Computed values

[hybrid DFT (HSE06)] ZnIn2GeAs4 (No. 121): effective mass of electrons = 0.04 m_e
[DFT (PBEsol)] CdHgZn3S5 (No. 160): effective mass of electrons = 0.11 m_e
[DFT (PBEsol)] CsH3Cd2S2O10 (C2/m): effective mass of electrons = 0.48 m_e
[HLE16] AlAsO4 (aluminum arsenate) (No. 20), ε_biax = -1% in the (001) plane: effective mass of electrons = 0.88 m_e